Computed values

Cu (copper) in Fm-3m, cleavage along a (111) plane doped with Fe at Cu sites, 4.52 Fe per nm² or 1 per 4 primitive cells of the plane, neutral cell, cut between atomic planes 2.06 Å apart
functional: r2SCAN
largest atomic magnetic moment (at a rigid opening of 0.25 Å): 3.00 μB
largest atomic magnetic moment (at a rigid opening of 0.45 Å): 3.04 μB
largest atomic magnetic moment (at a rigid opening of 0.51 Å): 3.05 μB
largest atomic magnetic moment (at a rigid opening of 0.65 Å): 3.06 μB
largest atomic magnetic moment (at a rigid opening of 0.9 Å): 3.08 μB
largest atomic magnetic moment (at a rigid opening of 1.4 Å): 3.10 μB

Hf(NMe2)4 adsorbed on hydroxylated monoclinic HfO2(-111), with 2.3 terminal OH and 2.3 bridging OH per nm², coverage 0.76 per nm², intact
functional: rev-vdW-DF2//r2SCAN+rVV10
remark: not checked against measurements; at best metastable, as a reacted form is lower in r2SCAN+rVV10
adsorption energy (negative if bound): -2.40 eV